formula; symmetry; method; modulus of elasticity in shear [GPa]; tensile modulus [GPa]; ν; density [g/cc]; bulk modulus B [GPa]; universal anisotropy factor AU
Ca2Ag2Zn3; #12; r2SCAN; 22.6; 59.7; 0.32; 5.67; 55.2; 0.47
Ti4VFe; C2/m; r2SCAN; 56.7; 146; 0.29; 5.41; 114; 0.37